Formula	System	Functional	Remark	Electronic contribution to the mean static polarizability [Å3]
gaseous O2CH	name: the neutral radical of the formato ligand	ωB97M-V without VV10//ωB97X-D3(BJ)	not checked against measurements	3.48
gaseous RhCl(NH2)	name: amidochlororhodium	ωB97M-V without VV10//ωB97X-D3(BJ)	not checked against measurements; a ground state's spin is unsure	9.33
gaseous CaBr2	name: calcium dibromide	ωB97M-V without VV10//ωB97X-D3(BJ)	not checked against measurements	11.1
gaseous ZnMe(OCH2CF3)	name: methyl(2,2,2-trifluoroethoxo)zinc	ωB97M-V without VV10//ωB97X-D3(BJ)	not checked against measurements	10.1
gaseous SbH2(NCO)	name: dihydrido(isocyanato)antimony	ωB97M-V without VV10//ωB97X-D3(BJ)	not checked against measurements	9.51
gaseous Ga(OAc)3	name: tris(acetato)gallium	ωB97M-V without VV10//ωB97X-D3(BJ)	not checked against measurements	16.6
gaseous Si(iPr)3	name: triisopropylsilicon	ωB97M-V without VV10//ωB97X-D3(BJ)	not checked against measurements	21.5
gaseous TiH2Cl2	name: dichlorodihydridotitanium	ωB97M-V without VV10//ωB97X-D3(BJ)	not checked against measurements	10.2
gaseous ZrCl(OH)	name: chloro(hydroxo)zirconium	ωB97M-V without VV10//ωB97X-D3(BJ)	not checked against measurements; a ground state's spin is unsure	13.7
gaseous SiMeF	name: fluoro(methyl)silicon	ωB97M-V without VV10//ωB97X-D3(BJ)	not checked against measurements	6.75
gaseous Ru(NMe2)2	name: bis(dimethylamido)ruthenium	ωB97M-V without VV10//ωB97X-D3(BJ)	not checked against measurements	18.4
gaseous PtBr2(CO)2	name: dibromodicarbonylplatinum	ωB97M-V without VV10//ωB97X-D3(BJ)	not checked against measurements	16.3
gaseous ScH	name: scandium monohydride	ωB97M-V without VV10//ωB97X-D3(BJ)	not checked against measurements; a ground state's spin is unsure; spin-contaminated	15.0
gaseous ZrCl2(OEt)	name: dichloro(ethoxo)zirconium	ωB97M-V without VV10//ωB97X-D3(BJ)	not checked against measurements	15.6
gaseous WHCl	name: chlorohydridotungsten	ωB97M-V without VV10//ωB97X-D3(BJ)	not checked against measurements	9.67
gaseous Ga(C5Me5)Me	name: methyl(pentamethylcyclopentadienyl)gallium	ωB97M-V without VV10//ωB97X-D3(BJ)	not checked against measurements	25.2